MgZn₅Te₆ [P3m1] / PET-OMAD-S (machine-learned potential) / elastic modulus C44 17.13 GPa / Poisson's ratio νH in the Hill approximation 0.306 / longitudinal acoustic velocity (polycrystalline average) 3.684 km/s / speed of sound (shear waves, polycrystal) 1.947 km/s / elastic-constant Debye temperature TD 211.3 K
Pd₂Au₃In₃ [P6̄2m] / PET-OMat-S (machine-learned potential) / elastic modulus C44 35.11 GPa / Poisson's ratio νH in the Hill approximation 0.357 / longitudinal acoustic velocity (polycrystalline average) 3.420 km/s / speed of sound (shear waves, polycrystal) 1.613 km/s / elastic-constant Debye temperature TD 202.3 K
SrLa₂TiO₆ [R3̄] / SevenNet-l3i5 (machine-learned potential) / elastic modulus C44 34.67 GPa / Poisson's ratio νH in the Hill approximation 0.278 / longitudinal acoustic velocity (polycrystalline average) 5.109 km/s / speed of sound (shear waves, polycrystal) 2.833 km/s / elastic-constant Debye temperature TD 380.1 K
Y₃Pd₂Cu [P4/mmm] / PET-OMat-S (machine-learned potential) / elastic modulus C44 30.05 GPa / Poisson's ratio νH in the Hill approximation 0.344 / longitudinal acoustic velocity (polycrystalline average) 4.071 km/s / speed of sound (shear waves, polycrystal) 1.988 km/s / elastic-constant Debye temperature TD 239.1 K
LaPtSb [P6₃/mmc] / SevenNet-0 (machine-learned potential) / elastic modulus C44 19.69 GPa / Poisson's ratio νH in the Hill approximation 0.369 / longitudinal acoustic velocity (polycrystalline average) 3.450 km/s / speed of sound (shear waves, polycrystal) 1.571 km/s / elastic-constant Debye temperature TD 178.0 K
CdAgRhH₆ [F4̄3m] / DFT-PBEsol / elastic modulus C44 1.98 GPa / Poisson's ratio νH in the Hill approximation 0.473 / longitudinal acoustic velocity (polycrystalline average) 3.572 km/s / speed of sound (shear waves, polycrystal) 0.811 km/s / elastic-constant Debye temperature TD 134.3 K
tetragonal PtO / PET-OMAD-S (machine-learned potential) / elastic modulus C44 41.10 GPa / highest Gamma-point phonon wavenumber of the calculated cell 631.3 1/cm / Poisson's ratio νH in the Hill approximation 0.409 / longitudinal acoustic velocity (polycrystalline average) 4.280 km/s / speed of sound (shear waves, polycrystal) 1.679 km/s / elastic-constant Debye temperature TD 243.0 K
LaZr₃ [P6̄m2] / PET-OMat-S (machine-learned potential) / elastic modulus C44 23.42 GPa / Poisson's ratio νH in the Hill approximation 0.310 / longitudinal acoustic velocity (polycrystalline average) 3.832 km/s / speed of sound (shear waves, polycrystal) 2.011 km/s / elastic-constant Debye temperature TD 226.6 K
HfTiCu [I4mm] / PET-OMat-S (machine-learned potential) / elastic modulus C44 71.54 GPa / Poisson's ratio νH in the Hill approximation 0.304 / longitudinal acoustic velocity (polycrystalline average) 4.433 km/s / speed of sound (shear waves, polycrystal) 2.353 km/s / elastic-constant Debye temperature TD 304.1 K
Cu / DFT-PBEsol / elastic modulus C44 91.67 GPa / Poisson's ratio νH in the Hill approximation 0.341 / longitudinal acoustic velocity (polycrystalline average) 5.110 km/s / speed of sound (shear waves, polycrystal) 2.511 km/s / elastic-constant Debye temperature TD 373.4 K [experiment: C44 75 GPa (from elastic measurements), Poisson's ratio 0.35 (annealed), longitudinal speed of sound 4759 m/s, or 4.759 km/s (293 K), transverse speed of sound 2325 m/s (fcc), Debye temperature 315 K (3-layer polytype, calorimetric, Debye curve matched to heat capacity at half of 3R)]
Be2CdZn2Se5 [R3m] / SevenNet-l3i5 (machine-learned potential) / elastic modulus C44 19.79 GPa / Poisson's ratio νH in the Hill approximation 0.323 / longitudinal acoustic velocity (polycrystalline average) 4.246 km/s / speed of sound (shear waves, polycrystal) 2.173 km/s / elastic-constant Debye temperature TD 257.4 K
Al₄PAs₂Sb [I4̄2m] / PET-OMat-S (machine-learned potential) / elastic modulus C44 48.95 GPa / Poisson's ratio νH in the Hill approximation 0.259 / empirically predicted hardness HV 5.629 GPa / longitudinal acoustic velocity (polycrystalline average) 5.718 km/s / speed of sound (shear waves, polycrystal) 3.261 km/s / elastic-constant Debye temperature TD 372.5 K